{"compound": "CaGeSi", "space_group": "P-6m2", "method": "r²SCAN", "density [g/cm³]": 3.57, "energy above competing phases [meV/atom]": 168, "cohesive energy [eV/atom]": 3.88, "states at Fermi level [per eV per atom]": 0.45}
{"compound": "Ruddlesden-Popper Sr2TiO4", "method": "r²SCAN", "density [g/cm³]": 5.01, "energy above competing phases [meV/atom]": -11, "cohesive energy [eV/atom]": 6.15, "expt.": "density = 4.7 g/cm³"}
{"compound": "Pa2U2C3", "space_group": "C2/m", "method": "r²SCAN", "density [g/cm³]": 13.34, "energy above competing phases [meV/atom]": 138, "cohesive energy [eV/atom]": 6.94, "states at Fermi level [per eV per atom]": 0.92}
{"compound": "YGa2Al2", "space_group": "I4/mmm", "method": "r²SCAN", "energy of formation [eV per atom]": -0.44}
{"compound": "Th3P4-type Ti3N4", "method": "HSE06", "computed band gap [eV]": 1.04, "expt.": "Ti3N4 (phase not stated): optical gap = 0.93 eV"}
{"compound": "Li3MgS8", "space_group": "R-3", "method": "r²SCAN", "density [g/cm³]": 2.23, "energy above competing phases [meV/atom]": 168, "cohesive energy [eV/atom]": 3.17, "states at Fermi level [per eV per atom]": 0.61}
{"compound": "BeB2CN4", "space_group": "P-6", "method": "HSE06", "net moment [μB per atom]": 0.00}
{"compound": "ScSbSe2S", "space_group": "Pnma", "system": "carriers: electrons", "method": "HSE06 with spin-orbit coupling where it matters, over all directions", "mean electron mass [electron masses]": 0.86}